Simulation summary

[r2SCAN+rVV10] FrCmCl4 (P-1): n-type DOS effective mass = 23 m₀, conduction band effective density of states Nc at 300 K = 2.7e+21 cm⁻³, gap to the next-higher conduction band in the same spin channel = 0.04 eV, hole effective mass = 6.5 m₀, mh* (DOS) = 7.6 m₀, effective density of states at the valence band edge at 300 K = 5.2e+20 cm⁻³
[r²SCAN] In1 O3 Rb3 (C2/m): n-type DOS effective mass = 0.42 m₀, conduction band effective density of states Nc at 300 K = 6.8e+18 cm⁻³, E_CB2 − E_CB1 = 2.48 eV, hole effective mass = 19 m₀, mh* (DOS) = 15 m₀, effective density of states at the valence band edge at 300 K = 1.4e+21 cm⁻³
[r2SCAN+U] Gd3 Mo1 O7 (P2_12_12_1): n-type DOS effective mass = 7.5 m₀, conduction band effective density of states Nc at 300 K = 5.2e+20 cm⁻³, gap to the next-higher conduction band in the same spin channel = 0.00 eV, hole effective mass = 5.3 m₀, mh* (DOS) = 7.6 m₀, effective density of states at the valence band edge at 300 K = 5.3e+20 cm⁻³
[r²SCAN] AmAt2·2H2O (C2/c): n-type DOS effective mass = 0.12 m₀, conduction band effective density of states Nc at 300 K = 1.1e+18 cm⁻³, gap to the next-higher conduction band in the same spin channel = 1.31 eV, separation between Ec↑ and Ec↓ = 0.44 eV, mh* (DOS) = 18 m₀, effective density of states at the valence band edge at 300 K = 2e+21 cm⁻³
[r²SCAN] Na2 O6 Sn1 Te1 (P-31c): n-type DOS effective mass = 0.43 m₀, conduction band effective density of states Nc at 300 K = 7.2e+18 cm⁻³, E_CB2 − E_CB1 = 0.76 eV, hole effective mass = 13 m₀, mh* (DOS) = 23 m₀, effective density of states at the valence band edge at 300 K = 2.8e+21 cm⁻³
[r2SCAN+rVV10] Bi1 Ca1 Li1 (Pnma): n-type DOS effective mass = 1.3 m₀, conduction band effective density of states Nc at 300 K = 3.9e+19 cm⁻³, E_CB2 − E_CB1 = 0.00 eV, hole effective mass = 0.24 m₀, mh* (DOS) = 0.31 m₀, effective density of states at the valence band edge at 300 K = 4.3e+18 cm⁻³
[r²SCAN] Ag1 Ga1 S1 Se1 (I2_12_12_1): n-type DOS effective mass = 0.15 m₀, conduction band effective density of states Nc at 300 K = 1.4e+18 cm⁻³, E_CB2 − E_CB1 = 1.67 eV, hole effective mass = 0.93 m₀, mh* (DOS) = 1.2 m₀, effective density of states at the valence band edge at 300 K = 3.2e+19 cm⁻³
[r2SCAN+rVV10] Ba1 Bi1 F1 Mn1 (P4/nmm): n-type DOS effective mass = 2.9 m₀, conduction band effective density of states Nc at 300 K = 1.3e+20 cm⁻³, gap to the next-higher conduction band in the same spin channel = 0.00 eV, hole effective mass = 0.52 m₀, mh* (DOS) = 3.1 m₀, effective density of states at the valence band edge at 300 K = 1.4e+20 cm⁻³
[r2SCAN+rVV10] Tl3NdSb2Se6 (C2/m): n-type DOS effective mass = 0.22 m₀, conduction band effective density of states Nc at 300 K = 2.6e+18 cm⁻³, E_CB2 − E_CB1 = 0.76 eV, hole effective mass = 1.1 m₀, mh* (DOS) = 1.9 m₀, effective density of states at the valence band edge at 300 K = 6.7e+19 cm⁻³
[r²SCAN] F1 H5 Li6 (C2/m): n-type DOS effective mass = 0.73 m₀, conduction band effective density of states Nc at 300 K = 1.6e+19 cm⁻³, E_CB2 − E_CB1 = 1.28 eV, hole effective mass = 0.85 m₀, mh* (DOS) = 2.0 m₀, effective density of states at the valence band edge at 300 K = 7e+19 cm⁻³
[r²SCAN] Ag1 S3 Ta1 (Pnma): n-type DOS effective mass = 5.4 m₀, conduction band effective density of states Nc at 300 K = 3.1e+20 cm⁻³, E_CB2 − E_CB1 = 0.00 eV, hole effective mass = 1.3 m₀, mh* (DOS) = 3.3 m₀, effective density of states at the valence band edge at 300 K = 1.5e+20 cm⁻³
[r2SCAN+U] CrF3 (Fd-3m): n-type DOS effective mass = 12 m₀, conduction band effective density of states Nc at 300 K = 1e+21 cm⁻³, gap to the next-higher conduction band in the same spin channel = 0.00 eV, hole effective mass = 34 m₀, mh* (DOS) = 14 m₀, effective density of states at the valence band edge at 300 K = 1.3e+21 cm⁻³
[r2SCAN+U] KCrAs2O7 (P-1): n-type DOS effective mass = 3.6 m₀, conduction band effective density of states Nc at 300 K = 1.7e+20 cm⁻³, gap to the next-higher conduction band in the same spin channel = 0.08 eV, hole effective mass = 23 m₀, mh* (DOS) = 15 m₀, effective density of states at the valence band edge at 300 K = 1.4e+21 cm⁻³
[r2SCAN+rVV10] C8H4FN3O3 (P-1): n-type DOS effective mass = 9.4 m₀, conduction band effective density of states Nc at 300 K = 7.3e+20 cm⁻³, E_CB2 − E_CB1 = 0.00 eV, hole effective mass = 2.4 m₀, mh* (DOS) = 2.6 m₀, effective density of states at the valence band edge at 300 K = 1e+20 cm⁻³
[r²SCAN] Ag1 Ca1 O12 P3 Ti1 (R3c): n-type DOS effective mass = 10 m₀, conduction band effective density of states Nc at 300 K = 8.3e+20 cm⁻³, gap to the next-higher conduction band in the same spin channel = 0.00 eV, hole effective mass = 1.2 m₀, mh* (DOS) = 7.9 m₀, effective density of states at the valence band edge at 300 K = 5.5e+20 cm⁻³
[r2SCAN+rVV10] TlHfPS5 (P-1): n-type DOS effective mass = 2.6 m₀, conduction band effective density of states Nc at 300 K = 1e+20 cm⁻³, E_CB2 − E_CB1 = 0.16 eV, hole effective mass = 1.9 m₀, mh* (DOS) = 4.0 m₀, effective density of states at the valence band edge at 300 K = 2e+20 cm⁻³